First-principles data

1. amorphous InGaZnO4 (cooled at 270 K/ps), O atom (bonded to 2 In and 1 Zn; 2.71 Å from the defect) at interstitial H (charge -1; as a hydroxyl; nearest metals Zn at 2.5 Å, In at 2.7 Å, Ga at 2.9 Å, In at 3.0 Å and In at 3.0 Å): r2SCAN meta-GGA (remark: not checked against measurements; a learned potential made the glass; it may ionize in a larger cell; metals trap two of the electrons, and in HSE06 such forms are almost never as stable as charge +1; without the cell's charged background, about 0.2 eV higher per unit of positive charge; with the core hole its sign may differ) initial-state chemical shift of the O 1s binding energy from its mean in the defect-free film -0.40 eV, change in the atom's initial-state O 1s binding energy on introducing the defect -0.27 eV
2. amorphous In-Ga-Zn oxide (In:Ga:Zn = 2:1:1), O atom (bonded to 3 In and 1 Ga; 3.54 Å from the defect) at interstitial H (charge -1; as a hydroxyl; nearest metals In at 2.5 Å, In at 2.7 Å, Zn at 2.8 Å, Zn at 2.8 Å and In at 2.9 Å): r2SCAN meta-GGA (remark: not checked against measurements; a learned potential made the glass; the structure isn't a minimum in HSE06; metals trap two of the electrons, and in HSE06 such forms are almost never as stable as charge +1; includes a lasting rearrangement of the glass; without the cell's charged background, about 0.2 eV higher per unit of positive charge; with the core hole its sign may differ) initial-state chemical shift of the O 1s binding energy from its mean in the defect-free film 0.55 eV, change in the atom's initial-state O 1s binding energy on introducing the defect 0.27 eV
3. amorphous InGaZnO_x (In/Ga/Zn molar ratio 2/1/2), O atom (bonded to 3 In and 1 Zn; 2.61 Å from the defect) at interstitial H (charge -1; as H on metal; nearest metals Zn at 1.7 Å, Zn at 1.7 Å, In at 2.7 Å, In at 3.2 Å and Zn at 3.4 Å): r2SCAN meta-GGA (remark: not checked against measurements; a learned potential made the glass; usually not the lowest form at this charge; without the cell's charged background, about 0.2 eV higher per unit of positive charge; with the core hole its sign may differ) initial-state chemical shift of the O 1s binding energy from its mean in the defect-free film -0.39 eV, change in the atom's initial-state O 1s binding energy on introducing the defect -0.34 eV
4. amorphous In-Zn-O with In:Zn = 1:3, O atom (bonded to 1 In and 2 Zn; 2.80 Å from the defect) at interstitial H (charge -1; as H on metal; nearest metals Zn at 1.8 Å, Zn at 1.9 Å, In at 2.1 Å, Zn at 2.9 Å and Zn at 3.0 Å): r2SCAN meta-GGA (remark: not checked against measurements; a learned potential made the glass; usually not the lowest form at this charge; without the cell's charged background, about 0.2 eV higher per unit of positive charge; with the core hole its sign may differ) initial-state chemical shift of the O 1s binding energy from its mean in the defect-free film -0.69 eV, change in the atom's initial-state O 1s binding energy on introducing the defect -0.15 eV
5. amorphous In-Ga-Zn oxide (In:Ga:Zn = 2:1:3), O atom (bonded to 2 In, 1 Ga and 1 Zn; to 2 In and 1 Ga without the defect; 3.66 Å from the defect) at an O vacancy holding one H (charge -1; as H on metal; the missing O was bonded to 2 In and 2 Zn; nearest metals Zn at 1.9 Å, In at 1.9 Å, Zn at 2.3 Å, In at 2.6 Å and Zn at 3.7 Å): r2SCAN meta-GGA (remark: not checked against measurements; a learned potential made the glass; it may ionize in a larger cell; metals trap two of the electrons, and in HSE06 such forms are almost never as stable as charge +1; without the cell's charged background, about 0.2 eV higher per unit of positive charge; with the core hole its sign may differ) initial-state chemical shift of the O 1s binding energy from its mean in the defect-free film -0.73 eV, change in the atom's initial-state O 1s binding energy on introducing the defect -0.45 eV
6. amorphous In-Ga-Zn oxide (In:Ga:Zn = 3:1:2), O atom (bonded to 2 In and 1 Ga; 2.51 Å from the defect) at an O vacancy (charge 0; the missing O was bonded to 1 In, 2 Ga and 1 Zn; nearest metals In at 1.7 Å, Ga at 2.0 Å, Zn at 2.1 Å, Ga at 2.2 Å and In at 3.7 Å): r2SCAN meta-GGA (remark: not checked against measurements; a learned potential made the glass; it may ionize in a larger cell; with the core hole its sign may differ) initial-state chemical shift of the O 1s binding energy from its mean in the defect-free film 0.07 eV, change in the atom's initial-state O 1s binding energy on introducing the defect 0.40 eV
7. amorphous In-Ga-O with In:Ga = 1:1, O atom (bonded to 1 In and 2 Ga; 3.51 Å from the defect) at an O vacancy holding one H (charge -1; as H on metal; the missing O was bonded to 1 In and 2 Ga; nearest metals In at 1.5 Å, Ga at 1.7 Å, Ga at 2.7 Å, Ga at 3.5 Å and In at 3.7 Å): r2SCAN meta-GGA (remark: not checked against measurements; a learned potential made the glass; metals trap two of the electrons, and in HSE06 such forms are almost never as stable as charge +1; without the cell's charged background, about 0.2 eV higher per unit of positive charge; with the core hole its sign may differ) initial-state chemical shift of the O 1s binding energy from its mean in the defect-free film -0.33 eV, change in the atom's initial-state O 1s binding energy on introducing the defect -0.20 eV
8. amorphous InGaZnO_x (In/Ga/Zn molar ratio 4/1/1), O atom (bonded to 4 In; 2.95 Å from the defect) at an O vacancy holding one H (charge -1; as H on metal; the missing O was bonded to 3 In and 1 Zn; nearest metals Zn at 1.6 Å, In at 2.1 Å, In at 2.2 Å, In at 3.6 Å and In at 3.7 Å): r2SCAN meta-GGA (remark: not checked against measurements; a learned potential made the glass; it may ionize in a larger cell; metals trap two of the electrons, and in HSE06 such forms are almost never as stable as charge +1; includes a lasting rearrangement of the glass; without the cell's charged background, about 0.2 eV higher per unit of positive charge; with the core hole its sign may differ) initial-state chemical shift of the O 1s binding energy from its mean in the defect-free film 0.15 eV, change in the atom's initial-state O 1s binding energy on introducing the defect 0.10 eV
9. amorphous InGaZnO_x (In/Ga/Zn molar ratio 1/3/2), O atom (bonded to 1 Ga and 2 Zn; 3.77 Å from the defect) at an O vacancy holding two H (charge +2; as one H on metal and a hydroxyl; the missing O was bonded to 2 Ga and 1 Zn; nearest metals Ga at 1.9 Å, Ga at 2.0 Å, Zn at 2.9 Å, Ga at 3.3 Å and Ga at 3.3 Å): r2SCAN meta-GGA (remark: not checked against measurements; a learned potential made the glass; without the cell's charged background, about 0.2 eV higher per unit of positive charge; with the core hole its sign may differ) initial-state chemical shift of the O 1s binding energy from its mean in the defect-free film -0.29 eV, change in the atom's initial-state O 1s binding energy on introducing the defect -0.06 eV
10. amorphous Ga-Zn oxide (Ga:Zn = 2:1), O atom (bonded to 3 Ga; 2.86 Å from the defect) at an O vacancy holding one H (charge -1; as H on metal; the missing O was bonded to 3 Ga; nearest metals Ga at 1.4 Å, Ga at 1.6 Å, Ga at 2.2 Å, Ga at 3.4 Å and Zn at 3.4 Å): r2SCAN meta-GGA (remark: not checked against measurements; a learned potential made the glass; metals trap two of the electrons, and in HSE06 such forms are almost never as stable as charge +1; without the cell's charged background, about 0.2 eV higher per unit of positive charge; with the core hole its sign may differ) initial-state chemical shift of the O 1s binding energy from its mean in the defect-free film -0.21 eV, change in the atom's initial-state O 1s binding energy on introducing the defect -0.11 eV
11. amorphous In-Ga-Zn oxide (In:Ga:Zn = 1:3:6), O atom (bonded to 3 Zn; 3.06 Å from the defect) at an O vacancy holding one H (charge +1; as H on metal; the missing O was bonded to 1 Ga and 3 Zn; nearest metals Zn at 1.7 Å, Zn at 1.9 Å, Zn at 2.2 Å, Ga at 2.9 Å and Zn at 2.9 Å): r2SCAN meta-GGA (remark: not checked against measurements; a learned potential made the glass; without the cell's charged background, about 0.2 eV higher per unit of positive charge; with the core hole its sign may differ) initial-state chemical shift of the O 1s binding energy from its mean in the defect-free film -0.50 eV, change in the atom's initial-state O 1s binding energy on introducing the defect -0.01 eV
12. amorphous InGaZnO_x (In/Ga/Zn molar ratio 1/4/1), O atom (bonded to 1 In, 1 Ga and 1 Zn; 2.76 Å from the defect) at an O vacancy holding one H (charge +1; as H on metal; the missing O was bonded to 3 Ga; nearest metals Ga at 1.8 Å, Ga at 2.0 Å, Ga at 2.1 Å, Ga at 2.8 Å and Ga at 3.4 Å): r2SCAN meta-GGA (remark: not checked against measurements; a learned potential made the glass; without the cell's charged background, about 0.2 eV higher per unit of positive charge; with the core hole its sign may differ) initial-state chemical shift of the O 1s binding energy from its mean in the defect-free film -0.51 eV, change in the atom's initial-state O 1s binding energy on introducing the defect -0.05 eV
13. amorphous In-Ga-O with In:Ga = 1:5, O atom (bonded to 1 In and 2 Ga; 2.70 Å from the defect) at interstitial H (charge -1; as a hydroxyl; nearest metals Ga at 2.5 Å, In at 2.6 Å, Ga at 2.7 Å, Ga at 3.0 Å and Ga at 3.1 Å): r2SCAN meta-GGA (remark: not checked against measurements; a learned potential made the glass; metals trap two of the electrons, and in HSE06 such forms are almost never as stable as charge +1; without the cell's charged background, about 0.2 eV higher per unit of positive charge; with the core hole its sign may differ) initial-state chemical shift of the O 1s binding energy from its mean in the defect-free film -0.63 eV, change in the atom's initial-state O 1s binding energy on introducing the defect -0.54 eV
14. amorphous InGaZnO_x (In/Ga/Zn molar ratio 5/1/6), O atom (bonded to 1 In and 3 Zn; to 2 In and 2 Zn without the defect; 3.14 Å from the defect) at an O vacancy holding one H (charge -1; as H on metal; the missing O was bonded to 2 In and 2 Zn; nearest metals In at 1.6 Å, In at 1.9 Å, In at 2.5 Å, Zn at 2.5 Å and Zn at 2.8 Å): r2SCAN meta-GGA (remark: not checked against measurements; a learned potential made the glass; it may ionize in a larger cell; metals trap two of the electrons, and in HSE06 such forms are almost never as stable as charge +1; includes a lasting rearrangement of the glass; without the cell's charged background, about 0.2 eV higher per unit of positive charge; with the core hole its sign may differ) initial-state chemical shift of the O 1s binding energy from its mean in the defect-free film -0.28 eV, change in the atom's initial-state O 1s binding energy on introducing the defect -0.16 eV
15. amorphous In-Ga-O with In:Ga = 2:1, O atom (bonded to 3 In and 1 Ga; to 4 In without the defect; 3.58 Å from the defect) at interstitial H (charge +1; as a hydroxyl; nearest metals Ga at 2.5 Å, Ga at 2.6 Å, In at 2.7 Å, In at 2.8 Å and In at 2.9 Å): r2SCAN meta-GGA (remark: not checked against measurements; a learned potential made the glass; without the cell's charged background, about 0.2 eV higher per unit of positive charge; with the core hole its sign may differ) initial-state chemical shift of the O 1s binding energy from its mean in the defect-free film 0.38 eV, change in the atom's initial-state O 1s binding energy on introducing the defect 0.25 eV
16. amorphous In-Ga-O with In:Ga = 3:1, O atom (of a hydroxyl; neighbours In at 2.18 Å (which has 5 O), In at 2.25 Å (5 O), In at 2.29 Å (6 O); H at 1.007 Å; 1.01 Å from the defect) at interstitial H (charge +1; as a hydroxyl; nearest metals In at 2.5 Å, In at 2.7 Å, In at 2.7 Å, Ga at 2.8 Å and Ga at 2.9 Å): r2SCAN meta-GGA (remark: not checked against measurements; a learned potential made the glass; includes a lasting rearrangement of the glass; without the cell's charged background, about 0.2 eV higher per unit of positive charge; with the core hole its sign may differ) initial-state chemical shift of the O 1s binding energy from its mean in the defect-free film 1.16 eV, change in the atom's initial-state O 1s binding energy on introducing the defect 0.99 eV
17. amorphous Ga2O3, O atom (bonded to 3 Ga; 2.90 Å from the defect) at an O vacancy holding one H (charge +1; as H on metal; the missing O was bonded to 3 Ga; nearest metals Ga at 1.7 Å, Ga at 1.9 Å, Ga at 2.1 Å, Ga at 3.3 Å and Ga at 3.4 Å): r2SCAN meta-GGA (remark: not checked against measurements; a learned potential made the glass; without the cell's charged background, about 0.2 eV higher per unit of positive charge; with the core hole its sign may differ) initial-state chemical shift of the O 1s binding energy from its mean in the defect-free film 0.12 eV, change in the atom's initial-state O 1s binding energy on introducing the defect 0.04 eV
18. amorphous In-Zn-O with In:Zn = 1:2, O atom (bonded to 3 Zn; 3.77 Å from the defect) at interstitial H (charge -1; as a hydroxyl; nearest metals Zn at 2.5 Å, Zn at 2.5 Å, In at 2.5 Å, Zn at 2.6 Å and Zn at 2.8 Å): r2SCAN meta-GGA (remark: not checked against measurements; a learned potential made the glass; metals trap two of the electrons, and in HSE06 such forms are almost never as stable as charge +1; without the cell's charged background, about 0.2 eV higher per unit of positive charge; with the core hole its sign may differ) initial-state chemical shift of the O 1s binding energy from its mean in the defect-free film -0.09 eV, change in the atom's initial-state O 1s binding energy on introducing the defect 0.19 eV
19. amorphous In-Ga-Zn oxide (In:Ga:Zn = 1:2:1), O atom (bonded to 3 In; 2.81 Å from the defect) at an O vacancy holding two H (charge 0; as two H on metals; the missing O was bonded to 1 In, 2 Ga and 1 Zn; nearest metals Ga at 1.8 Å, Ga at 2.1 Å, In at 2.1 Å, Zn at 2.6 Å and Zn at 3.6 Å): r2SCAN meta-GGA (remark: not checked against measurements; a learned potential made the glass; with the core hole its sign may differ) initial-state chemical shift of the O 1s binding energy from its mean in the defect-free film -0.21 eV, change in the atom's initial-state O 1s binding energy on introducing the defect -0.07 eV
20. amorphous InGaZnO_x (In/Ga/Zn molar ratio 4/2/3), O atom (bonded to 1 In and 2 Ga; 3.71 Å from the defect) at interstitial H (charge -1; as a hydroxyl; nearest metals Zn at 2.3 Å, Ga at 2.5 Å, Zn at 2.6 Å, In at 2.8 Å and Zn at 2.9 Å): r2SCAN meta-GGA (remark: not checked against measurements; a learned potential made the glass; it may ionize in a larger cell; metals trap two of the electrons, and in HSE06 such forms are almost never as stable as charge +1; includes a lasting rearrangement of the glass; without the cell's charged background, about 0.2 eV higher per unit of positive charge; with the core hole its sign may differ) initial-state chemical shift of the O 1s binding energy from its mean in the defect-free film -0.09 eV, change in the atom's initial-state O 1s binding energy on introducing the defect 0.01 eV
21. amorphous InGaZnO_x (In/Ga/Zn molar ratio 3/1/1), O atom (bonded to 3 In and 1 Zn; 2.75 Å from the defect) at interstitial H (charge -1; as a hydroxyl; nearest metals Zn at 2.5 Å, Ga at 2.5 Å, Zn at 2.5 Å, In at 2.6 Å and In at 2.8 Å): r2SCAN meta-GGA (remark: not checked against measurements; a learned potential made the glass; it may ionize in a larger cell; metals trap two of the electrons, and in HSE06 such forms are almost never as stable as charge +1; includes a lasting rearrangement of the glass; without the cell's charged background, about 0.2 eV higher per unit of positive charge; with the core hole its sign may differ) initial-state chemical shift of the O 1s binding energy from its mean in the defect-free film 0.09 eV, change in the atom's initial-state O 1s binding energy on introducing the defect -0.12 eV
22. In2O3 in the amorphous phase, O atom (neighbours In at 2.09 Å (which has 5 O), In at 2.13 Å (6 O), In at 2.13 Å (5 O), In at 2.58 Å (6 O); 2.78 Å from the defect) at an O vacancy holding two H (charge 0; as two H on metals; the missing O was bonded to 4 In; nearest metals In at 2.0 Å, In at 2.2 Å, In at 2.3 Å, In at 2.6 Å and In at 3.7 Å): r2SCAN meta-GGA (remark: not checked against measurements; a learned potential made the glass; with the core hole its sign may differ) initial-state chemical shift of the O 1s binding energy from its mean in the defect-free film 0.04 eV, change in the atom's initial-state O 1s binding energy on introducing the defect 0.26 eV
23. amorphous In-Zn-O with In:Zn = 1:1, O atom (bonded to 3 In and 1 Zn; 3.51 Å from the defect) at interstitial H (charge -1; as a hydroxyl; nearest metals Zn at 2.7 Å, In at 2.7 Å, In at 2.8 Å, Zn at 2.8 Å and In at 3.0 Å): r2SCAN meta-GGA (remark: not checked against measurements; a learned potential made the glass; it may ionize in a larger cell; metals trap two of the electrons, and in HSE06 such forms are almost never as stable as charge +1; includes a lasting rearrangement of the glass; without the cell's charged background, about 0.2 eV higher per unit of positive charge; with the core hole its sign may differ) initial-state chemical shift of the O 1s binding energy from its mean in the defect-free film -0.49 eV, change in the atom's initial-state O 1s binding energy on introducing the defect -0.22 eV
24. amorphous InGaZnO_x (In/Ga/Zn molar ratio 5/1/3), O atom (bonded to 3 In; 3.94 Å from the defect) at an O vacancy holding two H (charge 0; as two H on metals; the missing O was bonded to 2 In and 1 Zn; nearest metals In at 2.1 Å, In at 2.1 Å, Zn at 2.2 Å, In at 3.2 Å and Zn at 3.2 Å): r2SCAN meta-GGA (remark: not checked against measurements; a learned potential made the glass; with the core hole its sign may differ) initial-state chemical shift of the O 1s binding energy from its mean in the defect-free film -0.01 eV, change in the atom's initial-state O 1s binding energy on introducing the defect -0.01 eV
25. amorphous In-Ga-O with In:Ga = 1:2, O atom (bonded to 1 In and 2 Ga; to 1 In and 3 Ga without the defect; 3.02 Å from the defect) at interstitial H (charge +1; as a hydroxyl; nearest metals Ga at 2.4 Å, Ga at 2.4 Å, Ga at 2.7 Å, Ga at 2.8 Å and Ga at 3.0 Å): r2SCAN meta-GGA (remark: not checked against measurements; a learned potential made the glass; includes a lasting rearrangement of the glass; without the cell's charged background, about 0.2 eV higher per unit of positive charge; with the core hole its sign may differ) initial-state chemical shift of the O 1s binding energy from its mean in the defect-free film 0.11 eV, change in the atom's initial-state O 1s binding energy on introducing the defect -0.08 eV
26. amorphous In-Ga-Zn oxide (In:Ga:Zn = 2:2:1), O atom (bonded to 2 In and 1 Ga; 3.31 Å from the defect) at interstitial H (charge -1; as H on metal; nearest metals Zn at 1.6 Å, In at 2.3 Å, In at 2.6 Å, Ga at 3.4 Å and In at 3.6 Å): r2SCAN meta-GGA (remark: not checked against measurements; a learned potential made the glass; usually not the lowest form at this charge; without the cell's charged background, about 0.2 eV higher per unit of positive charge; with the core hole its sign may differ) initial-state chemical shift of the O 1s binding energy from its mean in the defect-free film 0.33 eV, change in the atom's initial-state O 1s binding energy on introducing the defect 0.02 eV
27. amorphous Ga-Zn-O with Ga:Zn = 1:1, O atom (bonded to 1 Ga and 3 Zn; 3.82 Å from the defect) at an O vacancy holding one H (charge -1; as H on metal; the missing O was bonded to 2 Ga and 2 Zn; nearest metals Ga at 1.5 Å, Ga at 1.6 Å, Zn at 1.9 Å, Zn at 2.4 Å and Zn at 2.9 Å): r2SCAN meta-GGA (remark: not checked against measurements; a learned potential made the glass; metals trap two of the electrons, and in HSE06 such forms are almost never as stable as charge +1; without the cell's charged background, about 0.2 eV higher per unit of positive charge; with the core hole its sign may differ) initial-state chemical shift of the O 1s binding energy from its mean in the defect-free film 0.33 eV, change in the atom's initial-state O 1s binding energy on introducing the defect -0.02 eV
28. amorphous Ga-Zn-O with Ga:Zn = 1:2, O atom (bonded to 3 Zn; to 4 Zn without the defect; 3.41 Å from the defect) at an O vacancy (charge +2; the missing O was bonded to 1 Ga and 3 Zn; nearest metals Ga at 2.1 Å, Zn at 2.2 Å, Zn at 2.4 Å, Zn at 3.1 Å and Zn at 3.1 Å): r2SCAN meta-GGA (remark: not checked against measurements; a learned potential made the glass; without the cell's charged background, about 0.2 eV higher per unit of positive charge; with the core hole its sign may differ) initial-state chemical shift of the O 1s binding energy from its mean in the defect-free film -0.49 eV, change in the atom's initial-state O 1s binding energy on introducing the defect -0.14 eV
29. amorphous In-Zn-O with In:Zn = 5:1, O atom (bonded to 4 In; 3.85 Å from the defect) at interstitial H (charge -1; as a hydroxyl; nearest metals In at 2.6 Å, In at 2.7 Å, In at 2.8 Å, In at 2.9 Å and In at 2.9 Å): r2SCAN meta-GGA (remark: not checked against measurements; a learned potential made the glass; it may ionize in a larger cell; metals trap two of the electrons, and in HSE06 such forms are almost never as stable as charge +1; includes a lasting rearrangement of the glass; without the cell's charged background, about 0.2 eV higher per unit of positive charge; with the core hole its sign may differ) initial-state chemical shift of the O 1s binding energy from its mean in the defect-free film -0.06 eV, change in the atom's initial-state O 1s binding energy on introducing the defect 0.05 eV